Computed values

Crystal & Space group & System & experimental value & Theory & Remark & Result \\
\hline
3C-AlN & - & under biaxial strain of -0.8% in the (001) plane & unstrained AlN (zincblende, F-43m): band gap = 5.4 eV (0 K) & HSE06 & - & calculated electronic band gap 4.50 eV \\
TiS & P63mc, no. 186 & - & - & r2SCAN & - & average v_F 1.849 10⁵ m/s \\
NbSnO4 & Cmmm, no. 65 & at 9 GPa & - & r2SCAN+rVV10 & - & mean density of states in a window of roughly ±0.2 eV centred on E_F 0.232 states/eV per atom \\
ordered In0.5Ga0.5Se & R3m, no. 160 & +3.6% uniaxial deformation along [11-20], cell otherwise fixed & - & LDA & - & ΔE vs. the undeformed cell 8.160 meV/atom; uniaxial stress σ (positive in tension) 2.686 GPa \\
WRu & R-3m, no. 166 & - & - & PBE & - & mean density of states in a window of roughly ±0.2 eV centred on E_F 0.938 states/eV per atom; average v_F 5.600 10⁵ m/s \\
ordered Al0.625Ga0.375Te0.5Se0.5 & - & nanosheet, in-plane ε_xx = ε_yy = -1.6% & - & PBEsol & doubtful & ionization potential (IP) 4.90 eV \\
ordered Sn0.1Ge0.7Si0.2 & R3m, no. 160 & - & - & PET-MAD-S 1.6 (machine-learned potential) & - & elastic constant C44 33.27 GPa \\
Ta2VC3 & Immm & +1.2% biaxial strain in the (100) plane & - & rVV10 & - & mean density of states in a window of roughly ±0.2 eV centred on E_F 0.443 states/eV per atom \\
NiBr2 & P-3m1, no. 164 & - & - & rev-vdW-DF2 & - & arithmetic mean of the Voigt and Reuss shear moduli 14.86 GPa; E_Hill 37.76 GPa; elastic constant C11 85.66 GPa; elastic constant C12 24.97 GPa; elastic constant C13 10.70 GPa; elastic constant C33 26.95 GPa \\
PbSrZr2O6 & Cmmm & - & - & WC & - & hole effective mass (harmonic mean over directions) 0.518 mₑ \\
Al2SeS & P-6m2 & +1.5% biaxial strain in the (0001) plane & - & PBE+D3(BJ) & without LO-TO splitting & highest-frequency Γ mode without LO–TO splitting 475 cm^-1 \\
Cd3Se2Te & P3m1, no. 156 & under biaxial strain of +1% in the (0001) plane & - & LDA & without LO-TO splitting & highest-frequency Γ mode without LO–TO splitting 195 cm^-1 \\